Calculated properties

RPBE ΔSCF on r2SCAN+rVV10 geometries run on bare Pt(111), surface Pt atom (bonded to 9 Pt, and to Ru of the adsorbate; level with the adsorbate-free surface's top heavy atom; one of 2 alike) beside the adsorbed product of the step RuCp2 → Ru(C5H5)* + C5H5*, coverage 0.94 per nm² (remark: its lab check passed, but had no case like this; the program warned about the relaxation's electronic state; the product may have lower forms) finished: EB(Pt 4f7/2) (EF = 0, calibrated to one experimental line) = 71.30 eV, platinum 4f7/2 core-electron binding energy shift (ΔCEBE) from the same level in the substrate = 0.24 eV